[r2SCAN meta-GGA] gallium zinc oxide (amorphous, 5 Ga per 1 Zn), O atom (bonded to 2 Ga and 1 Zn; 2.88 Å from the defect) (the lower in shift of 2 such) at an O vacancy with one H 4.0 Å away (charge +1; as H on metal; the missing O was bonded to 3 Ga; the metals nearest to the vacant site are Ga at 1.7 Å, Ga at 2.1 Å, Ga at 2.4 Å, Ga at 3.0 Å and Ga at 3.4 Å) (remark: not checked against measurements; a learned potential made the glass; includes a lasting rearrangement of the glass; without the cell's charged background, about 0.2 eV higher per unit of positive charge; with the core hole its sign may differ): initial-state O 1s binding-energy shift (relative to its element's mean in the defect-free film) = -0.42 eV, initial-state O 1s binding-energy shift (relative to the same atom without the defect) = -0.10 eV
[r2SCAN meta-GGA] indium gallium oxide (amorphous, 1 In per 1 Ga), O atom (bonded to 1 In and 3 Ga; 2.63 Å from the defect) at an O vacancy holding one H (charge +1; as H on metal; the missing O was bonded to 2 In and 2 Ga; nearest metals Ga at 2.1 Å, In at 2.2 Å, Ga at 2.4 Å, In at 2.9 Å and In at 3.4 Å) (remark: not checked against measurements; a learned potential made the glass; the structure isn't a minimum in HSE06; without the cell's charged background, about 0.2 eV higher per unit of positive charge; with the core hole its sign may differ): initial-state O 1s binding-energy shift (relative to its element's mean in the defect-free film) = 0.80 eV, initial-state O 1s binding-energy shift (relative to the same atom without the defect) = 0.17 eV
[r2SCAN meta-GGA] amorphous 2:1:3 indium-gallium-zinc oxide, O atom (bonded to 3 In and 1 Zn; 2.61 Å from the defect) at an O vacancy holding two H (charge 0; as two H on metals; the missing O was bonded to 4 In; nearest metals In at 2.2 Å, In at 2.3 Å, In at 2.4 Å, In at 2.8 Å and Zn at 3.0 Å) (remark: not checked against measurements; a learned potential made the glass; with the core hole its sign may differ): initial-state O 1s binding-energy shift (relative to its element's mean in the defect-free film) = 0.32 eV, initial-state O 1s binding-energy shift (relative to the same atom without the defect) = 0.13 eV
[r2SCAN meta-GGA] amorphous 1:1:4 indium-gallium-zinc oxide, O atom (bonded to 1 In and 3 Zn; 4.00 Å from the defect) at interstitial H (charge -1; as H on metal; nearest metals Zn at 1.7 Å, In at 2.0 Å, Zn at 2.8 Å, In at 3.3 Å and Zn at 3.4 Å) (remark: not checked against measurements; a learned potential made the glass; usually not the lowest form at this charge; without the cell's charged background, about 0.2 eV higher per unit of positive charge; with the core hole its sign may differ): initial-state O 1s binding-energy shift (relative to its element's mean in the defect-free film) = -0.14 eV, initial-state O 1s binding-energy shift (relative to the same atom without the defect) = -0.12 eV
[r2SCAN meta-GGA] amorphous In-Ga oxide (In:Ga = 1:5), O atom (bonded to 1 In and 2 Ga; 3.84 Å from the defect) at an O vacancy (charge 0; the missing O was bonded to 3 Ga; nearest metals Ga at 1.5 Å, Ga at 1.7 Å, Ga at 1.9 Å, Ga at 3.6 Å and Ga at 3.6 Å) (remark: not checked against measurements; a learned potential made the glass; with the core hole its sign may differ): initial-state O 1s binding-energy shift (relative to its element's mean in the defect-free film) = -0.50 eV, initial-state O 1s binding-energy shift (relative to the same atom without the defect) = -0.13 eV
[r2SCAN meta-GGA] amorphous 1:4:1 indium-gallium-zinc oxide, O atom (bonded to 1 In, 1 Ga and 1 Zn; 3.07 Å from the defect) at an O vacancy holding one H (charge +1; as H on metal; the missing O was bonded to 1 In, 1 Ga and 1 Zn; nearest metals Ga at 1.9 Å, In at 2.1 Å, Zn at 2.2 Å, Ga at 3.5 Å and Zn at 3.6 Å) (remark: not checked against measurements; a learned potential made the glass; without the cell's charged background, about 0.2 eV higher per unit of positive charge; with the core hole its sign may differ): initial-state O 1s binding-energy shift (relative to its element's mean in the defect-free film) = 0.01 eV, initial-state O 1s binding-energy shift (relative to the same atom without the defect) = 0.31 eV
[r2SCAN meta-GGA] amorphous 1:3:2 indium-gallium-zinc oxide, O atom (bonded to 3 Ga; 3.10 Å from the defect) at an O vacancy holding one H (charge +1; as H on metal; the missing O was bonded to 3 Ga; nearest metals Ga at 1.8 Å, Ga at 1.8 Å, Ga at 3.3 Å, Ga at 3.4 Å and Ga at 3.4 Å) (remark: not checked against measurements; a learned potential made the glass; without the cell's charged background, about 0.2 eV higher per unit of positive charge; with the core hole its sign may differ): initial-state O 1s binding-energy shift (relative to its element's mean in the defect-free film) = -0.47 eV, initial-state O 1s binding-energy shift (relative to the same atom without the defect) = -0.58 eV
[r2SCAN meta-GGA] gallium zinc oxide (amorphous, 1 Ga per 2 Zn), O atom (bonded to 3 Zn; to 4 Zn without the defect; 3.97 Å from the defect) at an O vacancy with one H 3.9 Å away (charge -1; as H on metal; the missing O was bonded to 1 Ga and 3 Zn; the metals nearest to the vacant site are Zn at 1.5 Å, Zn at 1.6 Å, Zn at 1.8 Å, Zn at 2.0 Å and Zn at 3.3 Å) (remark: not checked against measurements; a learned potential made the glass; metals trap two of the electrons, and in HSE06 such forms are almost never as stable as charge +1; without the cell's charged background, about 0.2 eV higher per unit of positive charge; with the core hole its sign may differ): initial-state O 1s binding-energy shift (relative to its element's mean in the defect-free film) = -0.70 eV, initial-state O 1s binding-energy shift (relative to the same atom without the defect) = -0.35 eV
[r2SCAN meta-GGA] amorphous Ga-Zn oxide (Ga:Zn = 1:1), O atom (bonded to 1 Ga and 2 Zn; 3.29 Å from the defect) at interstitial H (charge -1; as a hydroxyl; nearest metals Zn at 2.2 Å, Ga at 2.5 Å, Zn at 2.5 Å, Zn at 2.7 Å and Ga at 3.0 Å) (remark: not checked against measurements; a learned potential made the glass; metals trap two of the electrons; without the cell's charged background, about 0.2 eV higher per unit of positive charge; with the core hole its sign may differ): initial-state O 1s binding-energy shift (relative to its element's mean in the defect-free film) = -0.08 eV, initial-state O 1s binding-energy shift (relative to the same atom without the defect) = -0.01 eV
[r2SCAN meta-GGA] amorphous 3:2:1 indium-gallium-zinc oxide, O atom (bonded to 3 In and 1 Ga; 3.69 Å from the defect) at interstitial H (charge +1; as a hydroxyl; nearest metals In at 2.4 Å, In at 2.6 Å, Ga at 3.0 Å, In at 3.1 Å and In at 3.3 Å) (remark: not checked against measurements; a learned potential made the glass; without the cell's charged background, about 0.2 eV higher per unit of positive charge; with the core hole its sign may differ): initial-state O 1s binding-energy shift (relative to its element's mean in the defect-free film) = -0.24 eV, initial-state O 1s binding-energy shift (relative to the same atom without the defect) = -0.01 eV
[r2SCAN meta-GGA] gallium zinc oxide (amorphous, 1 Ga per 5 Zn), O atom (neighbours Zn at 1.95 Å (which has 4 O), Zn at 1.96 Å (4 O), Zn at 2.00 Å (4 O), Ga at 2.11 Å (5 O)), quenched, defect-free, sample ID 3 (remark: not checked against measurements; a learned potential made the glass): initial-state O 1s binding-energy shift (relative to its element's mean in the defect-free film) = 0.26 eV
[r2SCAN meta-GGA] amorphous 2:3:1 indium-gallium-zinc oxide, O atom (neighbours Ga at 1.83 Å (which has 4 O), Zn at 1.96 Å (4 O), In at 2.13 Å (6 O); 2.18 Å from the defect) at an O vacancy holding one H (charge +1; as H on metal; the missing O was bonded to 1 In, 2 Ga and 1 Zn; nearest metals Ga at 2.0 Å, Zn at 2.1 Å, In at 2.3 Å, Ga at 2.4 Å and Ga at 3.4 Å) (remark: not checked against measurements; a learned potential made the glass; includes a lasting rearrangement of the glass; without the cell's charged background, about 0.2 eV higher per unit of positive charge; with the core hole its sign may differ): initial-state O 1s binding-energy shift (relative to its element's mean in the defect-free film) = -0.22 eV, initial-state O 1s binding-energy shift (relative to the same atom without the defect) = 0.32 eV
[r2SCAN meta-GGA] indium gallium oxide (amorphous, 3 In per 1 Ga), O atom (bonded to 3 In and 1 Ga; 2.56 Å from the defect) at interstitial H (charge -1; as H on metal; nearest metals In at 1.8 Å, In at 1.9 Å, In at 2.9 Å, In at 3.2 Å and In at 3.3 Å) (remark: not checked against measurements; a learned potential made the glass; usually not the lowest form at this charge; without the cell's charged background, about 0.2 eV higher per unit of positive charge; with the core hole its sign may differ): initial-state O 1s binding-energy shift (relative to its element's mean in the defect-free film) = -0.60 eV, initial-state O 1s binding-energy shift (relative to the same atom without the defect) = -0.15 eV
[r2SCAN meta-GGA] indium zinc oxide (amorphous, 1 In per 2 Zn), O atom (neighbours Zn at 1.92 Å (which has 4 O), Zn at 1.92 Å (4 O), Zn at 2.01 Å (4 O), Zn at 2.20 Å (4 O)), quenched, defect-free, sample ID 3 (remark: not checked against measurements; a learned potential made the glass): initial-state O 1s binding-energy shift (relative to its element's mean in the defect-free film) = 0.29 eV
[r2SCAN meta-GGA] amorphous Ga2O3, O atom (bonded to 3 Ga; 3.01 Å from the defect) at interstitial H (charge -1; as a hydroxyl; nearest metals Ga at 2.3 Å, Ga at 2.3 Å, Ga at 2.4 Å, Ga at 2.5 Å and Ga at 2.9 Å) (remark: not checked against measurements; a learned potential made the glass; metals trap two of the electrons; includes a lasting rearrangement of the glass; without the cell's charged background, about 0.2 eV higher per unit of positive charge; with the core hole its sign may differ): initial-state O 1s binding-energy shift (relative to its element's mean in the defect-free film) = 0.43 eV, initial-state O 1s binding-energy shift (relative to the same atom without the defect) = 0.03 eV
[r2SCAN meta-GGA] amorphous In-Ga-Zn oxide (In:Ga:Zn = 5:1:6), O atom (bonded to 3 In; 3.08 Å from the defect) at an O vacancy (charge 0; the missing O was bonded to 2 In and 2 Zn; nearest metals In at 1.7 Å, Zn at 1.7 Å, In at 2.4 Å, Zn at 2.7 Å and Zn at 3.1 Å) (remark: not checked against measurements; a learned potential made the glass; with the core hole its sign may differ): initial-state O 1s binding-energy shift (relative to its element's mean in the defect-free film) = -0.28 eV, initial-state O 1s binding-energy shift (relative to the same atom without the defect) = -0.01 eV